Computed values

Crystal  Symmetry  System  Method  Result
NbMn₃Ga₂C₂  P3m1  ISPIN = 1  PBEsol  density of states N(E) averaged over approximately E_F ± 0.4 eV 1.028 states/eV per atom; total energy relative to the ferromagnetically initialized calculation 118.7 meV per Mn atom
Y₆NbSe₁₂  R3̄  (0001) plane strained biaxially by -3%  r2SCAN  density of states N(E) averaged over approximately E_F ± 0.4 eV 0.420 states/eV per atom; strain energy 15.99 meV/atom; average in-plane stress (tensile positive) -3.194 GPa
magnesium silicide  Pnma  P = 12 GPa  r2SCAN  density of states N(E) averaged over approximately E_F ± 0.4 eV 0.148 states/eV per atom
GeSi₄C₂  R3m  -  r2SCAN  density of states N(E) averaged over approximately E_F ± 0.4 eV 0.157 states/eV per atom
bilayer strontium ruthenate  I4/mmm  (110) plane strained biaxially by +2%  r2SCAN  density of states N(E) averaged over approximately E_F ± 0.4 eV 0.267 states/eV per atom; spin polarization near E_F -82.34 %; largest local magnetic moment (spin contribution) 1.256 Bohr magnetons; strain energy 8.522 meV/atom; average in-plane stress (tensile positive) 4.894 GPa
InGa₂Sb₃As₆  P3m1  -  HSE06  density of states N(E) averaged over approximately E_F ± 0.4 eV 0.253 states/eV per atom
Pt₂NiAgCo₈  P2/m  uniaxial strain ε = -1% along [010]  PBEsol  density of states N(E) averaged over approximately E_F ± 0.4 eV 1.081 states/eV per atom; spin polarization near E_F -63.84 %; largest local magnetic moment (spin contribution) 1.766 Bohr magnetons; strain energy 0.441 meV/atom; uniaxial tensile stress (negative in compression) -1.304 GPa
Sc₃Ag₃CrSe₈  R3̄m  -  r2SCAN  density of states N(E) averaged over approximately E_F ± 0.4 eV 0.438 states/eV per atom; spin polarization near E_F 14.06 %; largest local magnetic moment (spin contribution) 3.032 Bohr magnetons